DFT results

monoclinic InTaO3 (indium tantalum oxide) (C2/m) / DFT-PBEsol / lattice constant a: 9.598 Å / lattice constant b: 8.273 Å / lattice constant c: 8.328 Å / density: 7.005 g/cm³ / mean distance to the nearest neighbour: 2.000 Å / β of the conventional cell: 99.61 °